At the r²SCAN+SOC level, a neutral Cu-on-Pt antisite (11-fold site) in Pt5CuP (P4/mmm) (28-atom cell, from the pure elements) (remark: doubtful: it includes the strain energy of another functional's geometry) shows a formation enthalpy of -0.02 eV.